Simulation summary

Ru(cymene)(tmm) adsorbed on Ru(0001) precovered with 7.5 O per nm², 1.59 nm² cell, cymene: p-cymene, tmm: trimethylenemethane by r2SCAN+rVV10//rev-vdW-DF2 (remark: the same calculation in rev-vdW-DF2 missed its lab check on clean surfaces) -> binding energy to the surface (negative if bound) -1.93 eV, adsorption energy difference from the bare surface (positive if weaker) 0.36 eV
O interstitial near the amorphous HfO₂/amorphous InGaZnO₄ interface, 1.4 Å into the amorphous InGaZnO4 from interface 1, bonded to 1 O at charge +2, bonded to 1 Ga + 3 Zn at charge -2 by TASK (remark: one site in one model; a metastable level in HSE06; the glass itself may hold the carrier; includes a wider rearrangement of the stack; the defect moves or rebonds away from this site; the same calculation in HSE06 missed its lab check) -> E(-1/-2) − EV, with EV of amorphous InGaZnO₄ 0.97 eV
diamond cubic Si (Fd-3m), C on Si's site next to Sb on Si's site, charge -1 by DFT (r2SCAN) (remark: such values missed their lab check; one k-point can split like atoms by about 0.3 eV; the frozen core may make Si's shifts 10 to 20% too large) -> initial-state Si 2p BE shift vs. the perfect crystal (avg. of 3 atoms, 4.5 Å from defect center) -0.43 eV, initial-state Si 2p BE shift vs. the perfect crystal (avg. of 2 atoms, 4.7 Å from defect center) -0.29 eV, initial-state Si 2p BE shift vs. the perfect crystal (avg. of 3 atoms, 5.2 Å from defect center) -0.31 eV
C (Fd-3m), Rh on C's site, charge +1 by DFT (PBEsol) (remark: from a small supercell, whose images affect the defect strongly) -> Rh self-force constant (same in all directions) 43.7 eV/Å²
aqueous-phase scission of the vanadium–oxygen bond in VO(OH)₂-OVO(OH)₂ (a molecular model for V₂O₅) by H₂O₂ (whose oxygen–oxygen bond stays intact), 3 further explicit waters, etchant at 1 mol/L, a path on which the metal first binds the new group by LC-ωPBE-D3(BJ)/SMD//B3LYP-D4 (remark: this method missed its lab check; the metal has fewer neighbors than in many solids, so may react far more easily than its film; the metal may hold too few waters; ωB97M-V's barriers on metals are below measured ones; forms with a further bridge, which can be much lower, were left out) -> ΔG‡ at 25 °C (maximum rise in G from the reactants or any prior minimum) 47.4 kJ mol⁻¹, log10 of the pseudo-first-order Eyring rate constant per bond in s⁻¹ at 25 °C and 1 mol/L etchant 4.5
NH3 adsorbed on Mo(110) precovered with 1.8 CH2CHCH2 per nm², 1.12 nm² cell by r2SCAN+rVV10//rev-vdW-DF2 (remark: the same calculation in rev-vdW-DF2 missed its lab check on clean surfaces) -> binding energy to the surface (negative if bound) -1.06 eV, adsorption energy difference from the bare surface (positive if weaker) 0.15 eV
gas-phase ion-pair formation e⁻ + HfCpBr2 → HfBr2⁺ + Cp⁻ + e⁻ by ωB97M-V//ωB97X-D3(BJ) (remark: not checked against measurements) -> thermochemical threshold Eth(0 K) 10.39 eV
the gas-phase ion-pair formation e⁻ + GaBr3(SMe2) → GaBr3⁻ + Me2S⁺ + e⁻ by ωB97M-V//ωB97X-D3(BJ) (remark: not checked against measurements) -> thermochemical threshold Eth(0 K) 7.63 eV
gas-phase reaction CoCp2 + H2O → CoCp(OH) + CpH by ωB97M(2)//PBE0-D3(BJ) (remark: not checked against measurements; far from the other functionals; a ground state's spin is unsure) -> reaction enthalpy at 298 K 226.1 kJ mol⁻¹
gaseous FeF3⁺, quintet, cation of: iron trifluoride by ωB97X-D3(BJ) -> stockholder (Hirshfeld) charge on Fe 1.09 e, lowest Hirshfeld partial charge on any F atom -0.05 e, most positive stockholder (Hirshfeld) charge of any F atom 0.00 e, Hirshfeld spin density on Fe 3.33, lowest Hirshfeld spin population (Nα − Nβ) on one F atom 0.22, max. Hirshfeld spin on any one F atom 0.23
ZnO in the NaCl (B1) structure with 4.17% scandium on the metal sites and compensating metal vacancies on 2.08% of them, stress-free, one quasi-random Zn45Sc2O48 cell by r2SCAN+rVV10 -> mean Bader net atomic charge on scandium 2.08 e, mean Bader net atomic charge on zinc 1.33 e, mean Bader net atomic charge on oxygen -1.34 e
aqueous half-reaction [MoO2Cl2(H2O)2] + e⁻ ⇌ [MoOCl2(OH)2(H2O)]⁻ by r2SCAN-D4/SMD//B3LYP-D4 with 12 explicit outer waters (remark: the method's mean absolute error on like measurements is 0.30 V) -> standard potential E° vs. SHE 0.11 V